Calculated properties

Crystal, System, Functional, Remark, Result
GaAs, "Ti interstitial, charge +2, spin 1, about C3v symmetry, nucleus: As with 4 Ga at 2.49 to 2.56 Å and 1 Ti at 2.80 Å, 2.8 Å from the atom with the most spin, mean of 3 alike", DD-PBE0 on HSE06 geometries, -, quadrupole coupling eQVzz/h of ⁷⁵As 32.3 MHz; net spin on the atom (in its Voronoi cell) 0.022 electrons
nitrogen on the oxygen site with added hydrogen near the interface of a-SiO2 on a-InGaZnO4, 1.3 Å into the a-InGaZnO4 from interface 1, HISS, one site in one model; a metastable level in HSE06; the passivant doesn't stay bonded at the defect; its depth differs with its charge; the same calculation in HSE06 missed its lab check, transition level above valence band of amorphous InGaZnO4 (+2/+1) 1.42 eV; transition level above valence band of amorphous InGaZnO4 (+1/0) 2.06 eV
hafnon (HfSiO4), "Co dopant on a Hf site, charge -3, spin 1, about C2v symmetry, nucleus: O with 1 Si at 1.60 Å, 1 Hf at 2.00 Å and 1 Co at 2.25 Å, 2.25 Å from the atom with the most spin, mean of 2 alike", PBEsol on HSE06 geometries, -, isotropic ¹⁷O hyperfine coupling a -10.2 MHz; axial ¹⁷O hyperfine coupling b (A∥ = a + 2b) -2.64 MHz; quadrupole coupling eQVzz/h of ¹⁷O -3.04 MHz; net spin on the atom (in its Voronoi cell) 0.018 electrons
thermal ALD cycle Mo(CO)6 / purge / O3 / purge for Mo on Mo(111), "doses: 10 Pa for 2 s then 100 Pa for 10 s, with 5 s purges", a mean-field microkinetic model on r2SCAN+rVV10//rev-vdW-DF2 (worse than guessing on published processes), "this model missed its lab check; the model has no sink for the precursor's carbon, so any that stays limits growth; saturation is unsure, as dense layers rebuild the surface; self-limited growth, with solid MoO2 favoured", net Mo growth per cycle (100 °C) 3.1 atoms/nm²